Calculated properties

a free-standing (100) film of 6 cation layers cut from monoclinic (P21/c) Hf0.5Zr0.5O2, Hf and Zr in alternate planes, with 1 × (O replaced by 2 F) on each face per 27 Å² cell by one-shot HSE06 on r²SCAN+rVV10 orbitals and geometries (remark: not checked against measurements; the k-mesh can miss a band edge) => EA (bulk band edge, higher-vacuum-level surface) 4.38 eV, electron affinity χ of the lower-E_vac face, referenced to the bulk conduction band minimum 4.27 eV